Simulation summary

Compound, Space group, System, Theory, Magnetic moment per atom [μB/atom]
MnNi6, C2/m, -, HISS, 1.31
Sr2CoGa2O6, C2/m, -, HSE, 0.27
α-NiMoO4, C2/m, +2.4% biaxial strain in the (001) plane, r²SCAN, 0.33
BaVNiP2, I-4m2, -, PBEsol+SOC, 0.19